DFT results

crystal	symmetry	case	functional	remark	result
Zn₅Pt₅La₂	Pmmm, orthorhombic	Co atom occupying a Pt lattice site (next to 6 Zn), 1 out of 10	r2SCAN	-	density of states within about 0.4 eV of the Fermi level 0.493 states/eV per atom
PtPS	P2₁3, cubic	Br atom occupying a S lattice site, 1 out of 16	PBEsol	-	density of states within about 0.4 eV of the Fermi level 0.455 states/eV per atom
CuPtZr₄	P4/mmm, tetragonal	Au atom occupying a Pt lattice site, 1 out of 4	r2SCAN+rVV10	-	density of states within about 0.4 eV of the Fermi level 0.675 states/eV per atom
Ni₂Pd₂GeSi	P4mm, tetragonal	neutral antisite Si on the Pd sublattice (next to 4 Ge, 4 Ni, 4 Pd and 1 Si), simulation box of 24 atoms	mBEEF	-	density of states within about 0.4 eV of the Fermi level 0.338 states/eV per atom
LaZn2GaGe	P4/nmm	-	r2SCAN+D3(BJ)-ATM+SOC	-	density of states within about 0.4 eV of the Fermi level 0.209 states/eV per atom
211 MAX phase AlNb₂C	-	Ag atom occupying an Al lattice site, 25% Ag doping	optB88-vdW	-	density of states within about 0.4 eV of the Fermi level 0.429 states/eV per atom
A15 AuTa₃	-	Lu atom occupying an Au lattice site, 1 out of 8	HSE06	-	density of states within about 0.4 eV of the Fermi level 0.799 states/eV per atom
Ga₃FeMg₂	P6₃/mmc, hexagonal	-	HSE06	-	density of states within about 0.4 eV of the Fermi level 0.245 states/eV per atom; spin polarisation near the Fermi level -6.98 %; largest spin moment on one atom 2.602 μB
TaZr₃Se₇Te	Cm, monoclinic	neutral native Zr interstitial, simulation box of 36 atoms	r2SCAN	-	density of states within about 0.4 eV of the Fermi level 0.310 states/eV per atom
LiFePb2O6	R3	-	LDA+U	doubtful: the result may owe much to the strain of another method's geometry	density of states within about 0.4 eV of the Fermi level 0.290 states/eV per atom; spin polarisation near the Fermi level 29.44 %; largest spin moment on one atom 3.863 μB
Ca3Mg3In8	C2/m	-	optB88-vdW	-	density of states within about 0.4 eV of the Fermi level 0.357 states/eV per atom
V15Pt	Pm-3m	neutral H interstitial, 32-atom cell	optB88-vdW	-	density of states within about 0.4 eV of the Fermi level 1.270 states/eV per atom
VMoS₃Se	Pmm2, orthorhombic	-	optB86b-vdW	-	density of states within about 0.4 eV of the Fermi level 0.555 states/eV per atom
Hf3TaSe4Te4	Cm	-	MS1	-	density of states within about 0.4 eV of the Fermi level 0.339 states/eV per atom
Ti₃Sc	P6₃/mmc, hexagonal	Hf atom occupying a Sc lattice site, 1 out of 6	r2SCAN+SOC	-	density of states within about 0.4 eV of the Fermi level 1.086 states/eV per atom
Al₃InB₄As₈	Cm, monoclinic	neutral antisite As on the B sublattice (site 2 of 4), simulation box of 48 atoms	PBEsol	-	density of states within about 0.4 eV of the Fermi level 0.143 states/eV per atom